Calculated properties

DD-PBE0 on HSE06 geometries predicts that Sc on Hf's site next to interstitial H in HfO2 (Pca21) (charge -1, spin 1/2, about C1 symmetry, nucleus: O with 4 Hf at 2.11 to 2.27 Å, 2.7 Å from the atom with the most spin) (remark: this charge is never the stable one; the electron may be partly the host's own) has an a_iso(¹⁷O) of -22.1 MHz, a ¹⁷O dipolar hyperfine coupling T (A∥ = a_iso + 2T) of -8.10 MHz and a local spin population from Voronoi analysis of 0.074 electrons.